Calculated properties

* gas-phase reaction NHNH → NHN + H: a collision-limit estimate on CCSD(T)//PBE0-D3(BJ) with Lindemann falloff (remark: not checked against measurements) log10 of the upper-bound rate coefficient in s⁻¹ (300 °C, 100 Pa N2 buffer gas) -13.7
* gas-phase reaction IrCp(CO)2 → Ir(CO)2 + Cp: a collision-limit estimate on ωB97M(2)//PBE0-D3(BJ) with Lindemann falloff (remark: not checked against measurements; far from the other functionals; spin-orbit coupling is treated only roughly) log10 of the upper-bound rate coefficient in s⁻¹ (300 °C, 100 Pa N2 buffer gas) -19.9
* gas-phase reaction CoCl2 → CoCl + Cl: a collision-limit estimate on ωB97M-V//PBE0-D3(BJ) with Lindemann falloff (remark: not checked against measurements) log10 of the upper-bound rate coefficient in s⁻¹ (300 °C, 100 Pa N2 buffer gas) -25.9
* gas-phase reaction Al(N(CH3)2)2(EtCp) → Al(N(CH3)2)(EtCp) + N(CH3)2: a collision-limit estimate on CCSD(T)//PBE0-D3(BJ) with Lindemann falloff (remark: not checked against measurements) log10 of the upper-bound rate coefficient in s⁻¹ (300 °C, 100 Pa N2 buffer gas) -12.0